Calculated properties

Formula; Space group; Functional; Occupation n_5s per In atom; Occupied In 5s band centre relative to EF [eV]; Occupation n_5p per In atom; Occupied In 5p band centre relative to EF [eV]
CaIn; I4/mmm; DFT-r2SCAN; 1.5; -5.34; 2.8; -1.70